DFT (LDA) gives ordered Sn$_{0.5}$Ge$_{0.5}$ (space group No. 186) (uniaxial strain ε = +0.5% along [0001]) a N(E) within ~0.2 eV of E$_{F}$ of 0.050 states/eV per atom.